First-principles data

Formula  Symmetry  Case  Method  Rh–Se nearest-neighbour bond length for charge +1 [Å]  Rh displacement from the ideal lattice site, charge state +1 [Å]  Rh–Se nearest-neighbour bond length for charge 0 [Å]  Rh displacement from the ideal lattice site, charge state 0 [Å]  Rh–Se nearest-neighbour bond length for charge -1 [Å]  Rh displacement from the ideal lattice site, charge state -1 [Å]
2H-MoSe2  P63/mmc  Rh_Mo center  HSE06 hybrid DFT  2.43  0.29  2.44  0.28  2.45  0.27